[r²SCAN] potassium plumbite (space group P-1, no. 2), neutral O monovacancy (VO), oxygen-rich environment: ΔE_f = 3.50 eV
[r²SCAN] gadolinium disilicate (space group P2_1/c, no. 14), neutral Si monovacancy (VSi), silicon-rich environment: ΔE_f = 12.00 eV
[r²SCAN] Cu7KS4 (space group P1, no. 1), neutral Cu monovacancy (VCu), copper-rich environment: ΔE_f = -0.47 eV
[r²SCAN] Eu4Hf13N21 (space group C2/m, no. 12), neutral N monovacancy (VN), nitrogen-rich environment: ΔE_f = 0.49 eV